Calculated properties

B$_2$Cu$_2$SSe$_2$Te [No. 5] by hybrid DFT (HSE06) (remark: doubtful: it includes the strain energy of another functional's geometry) -> enthalpy of mixing ΔH$_{mix}$ from the C2 end members Cu$_2$B$_2$SSe$_3$ and Cu$_2$B$_2$STe$_3$ 14.84 meV per atom